DFT results

vacant N site with F introduced at the defect near the boundary between Si2N2O and (001)-oriented Si, 0.2 Å from interface 1 on the Si side | HSE06 hybrid DFT (remark: one site in one model; shallow levels aren't counted) | stable charge state at the Si VBM 2 e | equilibrium charge state at E_F = E_C in Si 0.00 e
vacant N site with Cl introduced at the defect near the boundary between Si3N4 and (001)-oriented Si, 0.1 Å from interface 1 on the Si side | HISS (remark: one site in one model; shallow levels aren't counted; the defect moves or rebonds away from this site; includes a wider rearrangement of the stack) | stable charge state at the Si VBM 2 e | equilibrium charge state at E_F = E_C in Si 0.00 e
N on Si's site near the interface of SiO2 on Si(001) (model 2), 3.1 Å from interface 1 on the Si side | TASK (remark: one site in one model; shallow levels aren't counted) | stable charge state at the Si VBM 0.00 e | equilibrium charge state at E_F = E_C in Si -1 e